Q: What does HSE06 give for Zr₂PtSi₂ (#71) (remark: doubtful: it includes the strain energy of another functional's geometry)?
A: The formation energy is -1.17 eV/atom.

Task: estimate the r²SCAN result for W₅Al₂C₃ (#166).
Answer: formation energy 0.09 eV/atom

Task: estimate the PBEsol result for Ag₂InAsSe₄ (#82).
Answer: formation energy -0.13 eV/atom

Task: estimate the LAK result for Mo₂NiCuAl₆ (#38) (remark: doubtful: it includes the strain energy of another functional's geometry).
Answer: formation energy -0.20 eV/atom

Task: estimate the r²SCAN result for BaCoGa₆ (#123).
Answer: formation energy -0.32 eV/atom

Q: What does RPA@r2SCAN give for L12 AgCu₃?
A: The formation energy is 0.07 eV/atom.

Q: What does SevenNet-0 (machine-learned potential) give for IrCo₈ (#139)?
A: The formation energy is 0.01 eV/atom.

Q: What does PBEsol give for CsNbO3 (R3m)?
A: The formation energy is -2.44 eV/atom.

Task: estimate the PET-OMAD-S (machine-learned potential) result for Cu₂Ga₃Sn (#65).
Answer: formation energy 0.09 eV/atom

Q: What does PBEsol give for Cs₂BiF₆ (#225)?
A: The formation energy is -2.44 eV/atom.

Task: estimate the r²SCAN result for YbIn2O4 (C2/m).
Answer: formation energy -2.30 eV/atom

Q: What does LDA give for K₂CaBr₄ (#139) (remark: doubtful: it includes the strain energy of another functional's geometry)?
A: The formation energy is -2.07 eV/atom.

Task: estimate the HSE06 result for Zn₂InP₂ (#139).
Answer: formation energy 0.02 eV/atom

Task: estimate the GAM result for InAl₃Sb₂As₂ (#160).
Answer: formation energy 0.26 eV/atom

Task: estimate the r²SCAN result for La₆YSe₈ (#225).
Answer: formation energy -2.27 eV/atom

Task: estimate the HSE06 result for Ba₂Cu₂BiSbF₂ (#99) (remark: doubtful: it includes the strain energy of another functional's geometry).
Answer: formation energy -1.77 eV/atom